compound, symmetry, method, result
Co9Fe2InN3, "P-3m1, no. 164", DFT-r2SCAN, D_calc 8.342 g cm⁻³; mean nearest-neighbor separation 2.022 Å; length of lattice vector a 5.323 Å; c 6.481 Å; mean nearest-neighbour (NN) distance of iron for a coordination number of 12 2.637 Å; mean nearest-neighbour (NN) distance of indium for a coordination number of 12 2.696 Å
BaSrBi2Cu2S6, Amm2, DFT-r2SCAN, D_calc 5.686 g cm⁻³; mean nearest-neighbor separation 2.567 Å; length of lattice vector a 10.49 Å; b-axis lattice constant 4.041 Å; c 13.26 Å; mean nearest-neighbour (NN) distance of barium for a coordination number of 6 3.182 Å
GaInY2Zn8, "Immm, no. 71", DFT-r2SCAN, D_calc 6.960 g cm⁻³; mean nearest-neighbor separation 2.648 Å; length of lattice vector a 5.157 Å; b-axis lattice constant 8.425 Å; c 9.724 Å; mean nearest-neighbour (NN) distance of gallium for a coordination number of 8 2.723 Å
ScZrIr2, P4/mmm, DFT-r2SCAN, D_calc 12.56 g cm⁻³; mean nearest-neighbor separation 2.821 Å; mean nearest-neighbour (NN) distance of zirconium for a coordination number of 14 3.015 Å